Simulation summary

Q: What does PET-OMat-S (machine-learned potential) give for IrRuZnGa (space group F$\bar{4}$3m)?
A: The polycrystalline longitudinal sound velocity is 4.998 km s⁻¹, the transverse wave speed c$_{T}$ in a polycrystalline solid is 2.606 km s⁻¹ and the θ$_{D}$ from elastic constants is 360.6 K.

Q: What does PET-OMat-S (machine-learned potential) give for Cs2NaInCl6 (space group Fm-3m)?
A: The polycrystalline longitudinal sound velocity is 3.117 km s⁻¹, the transverse wave speed c$_{T}$ in a polycrystalline solid is 1.776 km s⁻¹ and the θ$_{D}$ from elastic constants is 186.9 K.

Task: estimate the MACE-MPA-0 (machine-learned potential) result for L12 NbAl$_{3}$.
Answer: polycrystalline longitudinal sound velocity 5.915 km s⁻¹, transverse wave speed c$_{T}$ in a polycrystalline solid 2.735 km s⁻¹ and θ$_{D}$ from elastic constants 364.7 K

Q: What does PET-OMat-S (machine-learned potential) give for NbIr$_{3}$ (space group Pm$\bar{3}$m)?
A: The polycrystalline longitudinal sound velocity is 5.452 km s⁻¹, the transverse wave speed c$_{T}$ in a polycrystalline solid is 3.228 km s⁻¹ and the θ$_{D}$ from elastic constants is 430.1 K.

Q: What does MACE-MPA-0 (machine-learned potential) give for Ba2CdSeO6 (space group Fm-3m)?
A: The polycrystalline longitudinal sound velocity is 4.945 km s⁻¹, the transverse wave speed c$_{T}$ in a polycrystalline solid is 2.760 km s⁻¹ and the θ$_{D}$ from elastic constants is 376.6 K.

Q: What does MACE-MPA-0 (machine-learned potential) give for LiHfCoGe (space group F$\bar{4}$3m) (cell parameters taken from LiHfIrGe)?
A: The polycrystalline longitudinal sound velocity is 3.878 km s⁻¹, the transverse wave speed c$_{T}$ in a polycrystalline solid is 2.309 km s⁻¹ and the θ$_{D}$ from elastic constants is 307.6 K.

Q: What does r2SCAN give for Y$_{2}$CoCu (space group P4/mmm) (remark: not the ground state)?
A: The polycrystalline longitudinal sound velocity is 4.548 km s⁻¹, the transverse wave speed c$_{T}$ in a polycrystalline solid is 2.548 km s⁻¹ and the θ$_{D}$ from elastic constants is 309.9 K.

Task: estimate the PBEsol result for MnFe5Pt6 (space group Cmmm) (on the lattice of MnFe5Ni6) (remark: doubtful).
Answer: polycrystalline longitudinal sound velocity 6.301 km s⁻¹, transverse wave speed c$_{T}$ in a polycrystalline solid 3.582 km s⁻¹ and θ$_{D}$ from elastic constants 536.2 K